DFT results

Formula, Space group, Case, Theory, Remark, Result
low-density a-InGaZnO4 model with ρ = 5.53 g·cm⁻³, -, "O atom (bonded to 3 In and 1 Ga; 2.69 Å from the defect) at interstitial H (charge -1; as H on metal; nearest metals Zn at 1.6 Å, Ga at 2.0 Å, Zn at 3.0 Å, Zn at 3.1 Å and In at 3.2 Å)", HSE06 on r2SCAN geometries, such values missed their lab check; a learned potential made the glass; usually not the lowest form at this charge, quadrupole coupling C_Q of ¹⁷O -3.08 MHz
"hydrogen-covered Si0.5Ge0.5 (001) surface with 2×1 periodicity, apart from the reaction site, with in-plane lattice constrained to silicon (ε = −2.0%)", -, "reaction SiH2Cl2(g) → SiH2Cl* + Cl* (dissociative adsorption; SiH2Cl goes to the Ge atom and Cl to the Si atom) at the two atoms of one dimer (bare Si and bare Ge), periodic surface cell, 2.36 nm²", r2SCAN+rVV10, not checked against measurements; one random arrangement of the alloy, adsorption energy before reaction (negative if bound) -0.40 eV; reaction energy (from the separated reactants to the product) -2.10 eV
the gas-phase dissociative ionization e⁻ + tBu-amd → (CH3)3CNCNC(CH3)3⁺ + CH3 + 2 e⁻, -, "parent molecule: the neutral radical of the N,N'-di-tert-butylacetamidinato ligand", ωB97M-V//ωB97X-D3(BJ), not checked against measurements, thermochemical threshold energy at 0 K 8.87 eV
the transition state of the gas-phase oxidative addition Ru(cymene) + HI → RuH(cymene)I, -, triplet path; cymene: p-cymene, ωB97X-D3(BJ), -, I-H distance (breaking bond) 1.63 Å; I-H Mayer bond order (breaking bond) 0.90; Ru-I distance (forming bond) 2.67 Å; Ru-I Mayer bond order (forming bond) 0.52; Ru-H distance (forming bond) 2.63 Å; Ru-H Mayer bond order (forming bond) 0.07
otherwise unpassivated Si(001)-(2×1), -, "reaction GeH2C4H9* → GeH2* + H* + CH2C(CH3)2(g) (β-hydride elimination; the group's β H atom goes to a surface Si atom that is three or more bonds from its site) at the two atoms of one dimer (Si-GeH2C4H9 and Si-H), periodic surface cell, 2.36 nm²", r2SCAN+rVV10, the saddle covers only part of the step, "H-Si distance at the transition state (a bond that the reaction forms) 1.51 Å; C-H distance at the transition state (a bond that the reaction breaks) 2.09 Å; Ge-C distance at the transition state (a bond that the reaction breaks, shorter of two) 2.06 Å; Ge-C distance at the transition state (a bond that the reaction breaks, longer of two) 2.82 Å; lower bound on the transition state's imaginary frequency 89 cm-1"
polar o-phase (Pca21) ZrO2 (011) film with 4 layers of metal ions and vacuum on both sides, -, "polarization along c, 1 OH⁻ adsorbed on the positive surface and 1 H⁺ on the negative surface per 38 Å² cell", LDA on r2SCAN+rVV10 geometries, "not checked against measurements; rough, as the bare film leaves this phase", "energy change from the bare film (per pair of charges put on the faces, taking up H2O, negative if favorable) -0.901 eV"
"loss of one H atom from adsorbed CH3NH2 to the Ru(10-15) surface, leaving CH3NH* and H*", -, -, r2SCAN+rVV10//rev-vdW-DF2, not checked against measurements, reaction energy (each species adsorbed separately) -0.58 eV
tetragonal pentamolybdenum trisilicide (Mo5Si3), "I4/mcm, tetragonal", "Si-on-Mo antisite, Mo-16k site", r2SCAN + defect scattering theory, not checked against measurements, residual resistivity in the dilute limit (averaged over directions) 40.4 μΩ cm per at.%; residual resistivity in the dilute limit (along a) 39.8 μΩ cm per at.%; residual resistivity in the dilute limit (along c) 41.8 μΩ cm per at.%
"m-HfO2 (111) slab in vacuum (P21/c, 8 cation layers)", -, "4 O per face in a 49 Å² surface unit cell, each replaced with 2 F", r2SCAN+rVV10, the same calculation in HSE06 missed its lab check; the k-mesh can miss a band edge, "ionisation energy (from the bulk band edge, mean of both faces) 9.95 eV"
adsorbate-free InP(110), -, "reaction SiMe3(NMe2) → SiMe3* + NMe2* (dissociative adsorption), periodic surface cell, 1.47 nm²", rev-vdW-DF2//r2SCAN+rVV10, r2SCAN+rVV10 missed its lab check on barriers, activation barrier (from the adsorbed state) 1.35 eV; transition-state energy (relative to the separated reactants) 0.38 eV; reverse barrier 0.79 eV; overall barrier (largest rise from any state to a later one) 1.35 eV
hexagonal Ta3AlC2, "P6_3/mmc, hexagonal", -, hybrid DFT (HSE06), "not checked against measurements; this method found a gap on its coarse mesh, which may be false", ballistic conductance per area (across the (0001) plane) 0.0729 ×10¹⁵ S/m²; ballistic conductance per area (across the (10-10) plane) 0.0894 ×10¹⁵ S/m²; ballistic conductance per area (across the (11-20) plane) 0.0904 ×10¹⁵ S/m²; ballistic conductance per area (across the (10-11) plane) 0.0893 ×10¹⁵ S/m²; ballistic conductance per area (mean over all planes) 0.0861 ×10¹⁵ S/m²
"CO/α-quartz SiO2(0001), geminal silanol density 9.7 nm⁻²", -, "coverage 0.70 × 10¹⁴ cm⁻², molecular state", r2SCAN+rVV10, -, deformation energy of the surface 0.00 eV; deformation energy of the adsorbate 0.00 eV; interaction energy of the deformed adsorbate and surface -0.17 eV; nonlocal dispersion term of the adsorption energy -0.09 eV; zero-point energy change on adsorption 0.02 eV; highest harmonic wavenumber of the adsorbate 2200 cm-1
"Na and Al co-doped wurtzite ZnO (8.33% and 8.33% of cation sites, respectively)", -, "zero external stress, random alloy modelled by one Zn40Na4Al4O48 SQS, no domain walls", DFT-LDA, not checked against measurements, "piezoelectric constant e33 1.35 C/m²; piezoelectric constant e31 -0.60 C/m²; piezoelectric constant e15 -0.49 C/m²; piezoelectric constant e31,f of a clamped film -1.34 C/m²"
gaseous LuOCl⁺, -, "doublet, cation of: chlorooxolutetium", ωB97X-D3(BJ), -, zero-point energy 0.072 eV
MoO(NH)Cl2* → MoO(HCl)NCl* on the Mo/N-terminated β-Mo2N(001) surface, -, -, harmonic transition-state theory on r2SCAN+rVV10//rev-vdW-DF2, the same calculation in rev-vdW-DF2 missed its lab check on barriers; a bond is so stretched that an adsorbate may be little more than its pieces, log10 of the backward rate constant in s⁻¹ (300 °C) 11.2
"loss of one F atom from adsorbed SiF3 to the Mo(321) surface, leaving SiF2* and F*", -, -, harmonic transition-state theory on optB88-vdW//rev-vdW-DF2, the same calculation in rev-vdW-DF2 missed its lab check on barriers, "log10 of the forward rate constant in s⁻¹ (200 °C) 10.9; log10 of the forward rate constant in s⁻¹ (300 °C) 11.3; log10 of the forward rate constant in s⁻¹ (400 °C) 11.6; log10 of the backward rate constant in s⁻¹ (300 °C, per site at unit coverages) 5.4"
Mo(110)/a-Al2O3/Mo(110) (+6.2 O/nm²), -, Al atom (bonded to 6 O at 1.88 to 2.02 Å; 3.0 Å into the amorphous Al2O3 from the electrode's outer plane) in a stack, LAK ΔSCF on r2SCAN geometries, "atoms' shifts narrowly missed their lab check; one small model of the interface; the stack has a lower, rebuilt form; the oxide's binding energies are probably too high", "core-level Al 2p binding energy (from the Fermi level, calibrated to one measured line) 75.35 eV"
gaseous HfCp2Cl2⁺, -, "doublet, cation of: dichlorobis(cyclopentadienyl)hafnium", ωB97X-D3(BJ), -, Hirshfeld charge on the Hf atom 0.53 e; least positive Hirshfeld charge on one cyclopentadienyl ligand 0.33 e; most positive Hirshfeld charge on one cyclopentadienyl ligand 0.46 e; Hirshfeld charge on each Cl atom -0.16 e; Hirshfeld spin population on the Hf atom 0.01; lowest Hirshfeld spin population on one cyclopentadienyl ligand 0.31
amorphous In-Ga-Zn oxide (In:Ga:Zn = 3:1:2), -, "Zn atom (neighbours O at 1.97, 2.02, 2.12 and 2.17 Å; H at 1.71 Å; nearest metal Ga at 2.74 Å; 1.71 Å from the defect) at interstitial H (charge -1; as H on metal; nearest metals Zn at 1.7 Å, Ga at 1.8 Å, In at 2.6 Å, Ga at 3.2 Å and Zn at 3.2 Å)", LAK on r2SCAN geometries, such values missed their lab check; a learned potential made the glass; usually not the lowest form at this charge, quadrupole coupling C_Q of ⁶⁷Zn -11.0 MHz; field-gradient asymmetry η 0.53
clean copper (111) surface, -, "(ethylcyclopentadienyl)(pyrrolyl)ruthenium adsorbed, simulation cell cross-section 0.88 nm²", RPBE//r2SCAN+rVV10, "not checked against measurements; a lower, reacted state exists; crowded by its periodic images", molecular adsorption energy (negative if bound) 0.20 eV
monoclinic hafnium zirconate (HfZrO4), "Pc, monoclinic", "Hf-site Ge, polar orthorhombic phase, Hf and Zr in alternate (001) planes, charge -1, spin 1/2, about C1 symmetry, nucleus: Ge with 3 O at 1.85 to 1.93 Å, part of the defect and with the most spin", r2SCAN on HSE06 geometries, this charge is never the stable one; the isotropic part lacks core polarization, isotropic ⁷³Ge hyperfine coupling a -1081 MHz; axial ⁷³Ge hyperfine coupling b (A∥ = a + 2b) -13.2 MHz
Pt3Sb, I4/mmm, r2SCAN structure, r2SCAN + spin-orbit coupling + Boltzmann transport with a constant mean free path, not checked against measurements, "transverse orbital magnetoresistance Δρ/ρ (averaged over three axes, with field times mean free path at 100 T nm) 1.2 %; transverse orbital magnetoresistance Δρ/ρ (averaged over three axes, with field times mean free path at 1000 T nm) 53 %; longitudinal orbital magnetoresistance Δρ/ρ (averaged over three axes, with field times mean free path at 100 T nm) 0.19 %; longitudinal orbital magnetoresistance Δρ/ρ (averaged over three axes, with field times mean free path at 1000 T nm) 4.2 %"
dissociation of SiClN(C(CH3)(NCH(CH3)2))(CH(CH3)2)* into SiN(C(CH3)(NCH(CH3)2))(CH(CH3)2)* and Cl* on the Si-terminated NiSi2(111) surface, -, -, rev-vdW-DF2, not checked against measurements, reaction energy (each species adsorbed separately) -0.21 eV
"surface reaction SiI2OCH3_ads → CH3O_ads + SiI2_ads on NbSi2(10-12), Si termination", -, -, RPBE//rev-vdW-DF2, -, activation barrier from the adsorbed reactant 0.11 eV
shorted FeCAP made of (111)-oriented Pca21 Hf0.5Zr0.5O2 and Ru(0001) electrodes, -, "6 cation planes thick, ordered alloy, hcp Ru strained to fit the film, abrupt single-domain model, polarization counted from cubic fluorite, polarized from bottom to top, with one O vacancy just under cation plane 6 from the bottom (by its place in the cubic fluorite), on a site that is threefold in the bulk, one per 45 Å², neutral cell, planes counted from the interface that the polarization points away from", r2SCAN+rVV10, not checked against measurements, defect-induced band shift relative to the Fermi level in cation plane 1 -0.07 eV; defect-induced band shift relative to the Fermi level in cation plane 2 -0.19 eV; defect-induced band shift relative to the Fermi level in cation plane 3 -0.33 eV; defect-induced band shift relative to the Fermi level in cation plane 4 -0.43 eV; defect-induced band shift relative to the Fermi level in cation plane 5 -0.52 eV; defect-induced band shift relative to the Fermi level in cation plane 6 0.02 eV
gas-phase dissociative ionization e⁻ + GeH(NMe2)2 → GeH(NMe2)⁺ + NMe2 + 2 e⁻, -, -, r2SCAN-D4//ωB97X-D3(BJ), not checked against measurements, thermochemical threshold energy at 0 K 9.44 eV
"loss of one H atom from adsorbed HCOO to the Ir(111) surface, leaving CO2* and H*", -, -, optB88-vdW//rev-vdW-DF2, not checked against measurements, reaction energy (each species adsorbed separately) 0.19 eV
cubic PtAl, "P2_13, cubic", "unsupported Ø 1.58 nm nanowire with [100] axial orientation, made, Al33Pt33 per period, 66 atoms in total", DFT (r2SCAN), -, mean change in bond length on relaxing from the ideal cut -0.8 %; largest distance between nuclei across the wire 15.4 Å
gas-phase bond fission of ZrOI2 yielding ZrOI + I, -, -, ωB97M-V//ωB97X-D3(BJ), not checked against measurements, bond dissociation energy at 0 K 3.59 eV
an isolated pair of neutral V and Te atoms, -, "lowest electronic state found, head-on collision, by centre-of-mass energy", scalar-relativistic ωB97M-V, not checked against measurements, distance of closest approach (at 1000 eV) 0.613 Å; distance of closest approach (at 3000 eV) 0.4306 Å
gaseous RhCp(C2Me2), -, name: (2-butyne)(cyclopentadienyl)rhodium, ωB97M-V//ωB97X-D3(BJ), -, change in the cation's energy on relaxing from the neutral's geometry -0.77 eV; change in the anion's energy on relaxing from the neutral's geometry -0.32 eV
a-InGaZnO (In:Ga:Zn = 1:2:1), -, metal with a share of the trapped electrons at an O vacancy (charge 0), r2SCAN ΔSCF, not checked against measurements; a learned potential made the glass; some sites include a lasting rearrangement of the glass, "core-level In 3d binding-energy shift (relative to its element's mean in the defect-free film, highest of 11 sites where that is In) 0.14 eV; scatter (1σ) of the core-level In 3d binding-energy shift (over 11 sites where that is In) 0.33 eV; core-level In 3d binding-energy shift (relative to its element's mean in the defect-free film, mean over the 7 sites where it's bonded to 4 O) -0.37 eV; core-level In 3d binding-energy shift (relative to its element's mean in the defect-free film, mean over the 3 sites where it's bonded to 5 O) -0.46 eV"